First-principles data

- GdPtHgCd (space group F4̄3m), uniaxial strain ∥ [111]: +2.4%: SevenNet-l3i5 (machine-learned potential) mean atomic volume 22 Å³/atom
- BaB₃C₅ (space group Amm2): GGA-PBEsol mean density of states in a window of roughly ±0.2 eV centred on EF 0.071 states/eV per atom
- BaSrW₂O₈ (space group I4̄): LDA mean atomic volume 15 Å³/atom
- SbTaCl₈ (space group Cmmm), at 0.5 GPa: HSE06@PBE computed direct gap Eg,dir 2.167 eV
- AlBNP (space group P3m1), -3% (0001) biaxial strain: GGA-PBEsol hole effective mass (harmonic mean over directions) 0.388 m_e, ΔE vs. the undeformed cell 30.07 meV/atom, mean in-plane normal stress in the tension-positive convention -14.75 GPa
- B₂NP (space group P3m1), uniaxial strain ∥ [0001]: +1%: GGA-PBEsol (remark: without LO-TO splitting) highest Γ-point phonon frequency 932 cm^-1
- BaSrZrHfO6 (space group Pmmm), at 10 GPa: PBE0@PBE computed direct gap Eg,dir 6.143 eV
- SnCdSeTe, 2D slab: LDA (remark: doubtful) workfunction 4.7 eV
- MgPbZr₂S₆ (space group Pmm2): GGA-PBEsol mean atomic volume 27 Å³/atom
- sinoite (Si₂N₂O), uniaxial strain ∥ [100]: -2%: BLYP+D3 CBM effective mass 0.50 m_e
- TiMo2CN2 (space group P-3m1): PET-OMat-S (machine-learned potential) (remark: without LO-TO splitting) highest Γ-point phonon frequency 607 cm^-1
- AgBiO2 (space group P4mm), at 3 GPa: GGA-PBEsol unit-cell parameter a 4.026 Å, mass density 10.17 g/cc, mean nearest-neighbour (NN) spacing 2.273 Å, min. Ag–1NN distance 2.306 Å, longest Ag–neighbour distance in the first coordination sphere 2.306 Å, volume strain εV -4.548 %
- TiNbMo₂N₄ (space group Cm), at 1.5 GPa: GGA-PBE mean density of states in a window of roughly ±0.2 eV centred on EF 0.468 states/eV per atom
- KBiO2 (space group P4mm): LDA formation energy from the elements -1.4 eV atom⁻¹
- GeSi2 (space group P3m1): r²SCAN hole effective mass (harmonic mean over directions) 0.178 m_e
- ordered Ge₀.₅Si₀.₅O₂ (space group Pnc2), using the SnSiO₄ cell parameters: GGA-PBE computed direct gap Eg,dir 1.120 eV